Computed values

Q: What does r²SCAN-D4//ωB97X-D3(BJ) give for the gas-phase dissociative electron attachment e⁻ + BCl(NMe2)2 → BCl(NMe2)⁻ + NMe2 (remark: not checked against measurements)?
A: The thermodynamic threshold (T = 0 K) is 4.01 eV.

Task: estimate the ωB97M-V//ωB97X-D3(BJ) result for the dissociative (e,2e) reaction of gas-phase RuF2(CO)4 leading to neutral RuF(CO)4 and the F⁺ ion (remark: not checked against measurements).
Answer: thermodynamic threshold (T = 0 K) 21.42 eV

Task: estimate the ωB97M-V//ωB97X-D3(BJ) result for the gas-phase DEA reaction SiH3F + e⁻ → SiH2F + H⁻ (remark: not checked against measurements).
Answer: thermodynamic threshold (T = 0 K) 3.24 eV

Task: estimate the CCSD(T)//ωB97X-D3(BJ) result for the gas-phase ion-pair formation e⁻ + GaH2(NEtMe) → GaH(NEtMe)⁺ + H⁻ + e⁻ (remark: not checked against measurements).
Answer: thermodynamic threshold (T = 0 K) 9.08 eV